Computed values

Si solute at the (10-13)[1-210] symmetrical tilt grain boundary in hcp Ru, one solute atom per 0.67 nm² by RPBE (remark: the same calculation in r2SCAN missed its lab check) → solute binding energy at the most stable site relative to a substitutional site in bulk Ru, negative if bound -0.66 eV
Ti at the coincidence boundary between Ru (0001) and trigonal α-quartz SiO₂ (0001) terminated by O, one solute atom per 0.82 nm², matched at 13:4 surface cells, rotated by 13.9°, SiO2 strained by -0.9% and -0.9% by RPBE (remark: not checked against measurements; an idealized interface, with no sites tried inside the SiO2; a lower, rearranged form isn't counted) → solute binding energy at the most stable site relative to a substitutional site in bulk Ru, negative if bound -2.14 eV
Ti at the coincidence interface of Ru(0001) with Ta-terminated WC-type TaN(0001), one solute atom per 1.01 nm², matched at 16:13 surface cells, rotated by 13.9°, TaN strained by 2.2% and 2.2% by PBEsol (remark: not checked against measurements; an idealized interface, with no sites tried inside the TaN) → solute binding energy at the most stable site relative to a substitutional site in bulk Ru, negative if bound -0.21 eV
Si at the Ru(0001)/TiN(111) coincidence interface with Ti-terminated TiN, one solute atom per 1.01 nm², matched at 16:13 surface cells, rotated by 13.9°, TiN strained by 0.3% and 0.3% by PBEsol (remark: not checked against measurements; an idealized interface, with no sites tried inside the TiN) → solute binding energy at the most stable site relative to a substitutional site in bulk Ru, negative if bound -0.63 eV